{"formula": "gas-phase ion-pair formation e⁻ + Zr(OMe)4(PH3) → Zr(OMe)4⁻ + PH3⁺ + e⁻", "xc": "ωB97M-V//ωB97X-D3(BJ)", "remark": "not checked against measurements", "reaction threshold energy from thermochemistry at 0 K [eV]": 10.45}
{"formula": "gas-phase dissociative ionization e⁻ + SeMe(OSiMe3) → Se(OSiMe3) + CH3⁺ + 2 e⁻", "xc": "PBE0-D3(BJ)//ωB97X-D3(BJ)", "remark": "not checked against measurements", "reaction threshold energy from thermochemistry at 0 K [eV]": 12.53}
{"formula": "gas-phase dissociative ionization e⁻ + ScH(OiPr)2 → ScH(OiPr)⁺ + OiPr + 2 e⁻", "xc": "PBE0-D3(BJ)//ωB97X-D3(BJ)", "remark": "not checked against measurements", "reaction threshold energy from thermochemistry at 0 K [eV]": 10.88}
{"formula": "the gas-phase dissociative ionization e⁻ + Sc(OEt)3 → Sc(OEt)2 + OEt⁺ (rearranged) + 2 e⁻", "xc": "r²SCAN-D4//ωB97X-D3(BJ)", "remark": "not checked against measurements", "reaction threshold energy from thermochemistry at 0 K [eV]": 11.09}
{"formula": "gas-phase ion-pair formation e⁻ + As(OEt)3 → As(OEt)2⁺ + OEt⁻ + e⁻", "xc": "CCSD(T)//ωB97X-D3(BJ)", "remark": "not checked against measurements", "reaction threshold energy from thermochemistry at 0 K [eV]": 8.50}
{"formula": "gas-phase dissociative electron attachment e⁻ + ZrCl3(hmds) → ZrCl2(hmds) + Cl⁻", "case": "hmds: bis(trimethylsilyl)amido", "xc": "PBE0-D3(BJ)//ωB97X-D3(BJ)", "remark": "not checked against measurements", "reaction threshold energy from thermochemistry at 0 K [eV]": 1.42}
{"formula": "gas-phase dissociative electron attachment e⁻ + NiCl2(NCMe) → NiCl(NCMe)⁻ (rearranged) + Cl", "case": "NCMe: acetonitrile", "xc": "r²SCAN-D4//ωB97X-D3(BJ)", "remark": "not checked against measurements; the double hybrid and the other functionals disagree", "reaction threshold energy from thermochemistry at 0 K [eV]": 1.47}
{"formula": "gas-phase dissociative electron attachment e⁻ + CoCp(py) → CoCp⁻ + pyridine", "case": "py: pyridine", "xc": "ωB97M-V//ωB97X-D3(BJ)", "remark": "not checked against measurements; a structure keeps a stray imaginary mode", "reaction threshold energy from thermochemistry at 0 K [eV]": 0.72}
{"formula": "gas-phase ion-pair formation e⁻ + Co(vtms)(CO)(NO) → Co(vtms)(CO)⁺ + NO⁻ + e⁻", "case": "vtms: vinyltrimethylsilane", "xc": "B2GP-PLYP-D3(BJ)//ωB97X-D3(BJ)", "remark": "not checked against measurements", "reaction threshold energy from thermochemistry at 0 K [eV]": 7.52}
{"formula": "gas-phase dissociative electron attachment e⁻ + Ti(CH2Ph)Cl3 → Ti(CH2Ph)Cl2 + Cl⁻", "xc": "B2GP-PLYP-D3(BJ)//ωB97X-D3(BJ)", "remark": "not checked against measurements", "reaction threshold energy from thermochemistry at 0 K [eV]": 0.50}
{"formula": "gas-phase ion-pair formation e⁻ + Hf(NHMe)(NMe2)3 → Hf(NMe2)3⁺ + NHMe⁻ + e⁻", "xc": "B2GP-PLYP-D3(BJ)//ωB97X-D3(BJ)", "remark": "not checked against measurements", "reaction threshold energy from thermochemistry at 0 K [eV]": 9.16}
{"formula": "dissociative electron ionisation of an isolated WHCl5 molecule into WCl5⁺, atomic hydrogen and 2 outgoing electrons", "xc": "CCSD(T)//ωB97X-D3(BJ)", "remark": "not checked against measurements", "reaction threshold energy from thermochemistry at 0 K [eV]": 9.97}